the tetragonal Ca-Ru-Ni-Ga compound CaRuNiGa2(100) surface in I-4m2, #119 (slab thickness = 4.1 Å) was studied in DFT (r2SCAN), where its E_surf equals 1.42 J m-2.

orthorhombic Co3B (cobalt boride) in Pnma, #62 was studied in hybrid DFT (HSE06), where its computed band gap equals 0.00 eV. Experiment gives it a band gap of 0 eV (a metal, no gap).

Within DFT (r2SCAN), the (010) face of monoclinic LuWO4 (lutetium tungsten oxide) in P2/c, #13 (slab thickness = 11.0 Å) is found to have an E_surf of 0.84 J m-2.

Hf(Zr) in tetragonal CaZrMn4Si4 (calcium zirconium manganese silicide) in P4/mmm, #123 (1 out of 4) was studied in DFT (r2SCAN), where its a-axis lattice constant equals 3.816 Å, its c equals 10.51 Å, its ⟨dNN⟩ (dopant site, 16-fold coordination) equals 3.060 Å and its volumetric strain based on volume per atom equals -0.260 %.

Cl(Br) (4-fold site) in orthorhombic CsPbBr3 (cesium lead bromide) in Cmcm, #63 (1 out of 18) was studied in r²SCAN+rVV10, where its computed largest spacing between adjacent energy levels near the Fermi level equals 3.077 eV and its computed energy gap between occupied and unoccupied states equals 3.077 eV.

Within DFT (PBEsol), the tetragonal ZrNb3C2N2(110) surface in P4/mmm, #123 (slab thickness = 8.9 Å) (remark: doubtful) is found to have a mean density of states in a window of roughly ±0.2 eV centred on EF of 0.421 states/eV per atom.

A (001)-oriented slab of ZrTaSi (zirconium tantalum silicide) (approximately 7 Å thick, indexed in the ordered unit cell, with Hf on the outermost Zr sites) was studied in DFT-LDA, where its mean density of states in a window of roughly ±0.2 eV centred on EF equals 0.559 states/eV per atom.

Zr4Ti2NbBi in Amm2 was studied in DFT (PBEsol), where its formation energy per atom equals -0.05 eV per atom.